HfO₂(-111) (monoclinic, hydroxylated, 2.3 terminal OH + 2.3 bridging OH + 2.3 H₂O per nm²), C atom (bonded to H and 2 C; one of 3 alike) of intact adsorbed pyridine, surface concentration Γ = 0.76 nm⁻² | r2SCAN+rVV10 | carbon–hydrogen bond length: 1.08 Å | minimum C–C bond length: 1.38 Å | longest C–C bond length: 1.39 Å | height z (z = 0 at the top heavy atom of the adsorbate-free surface): 2.6 Å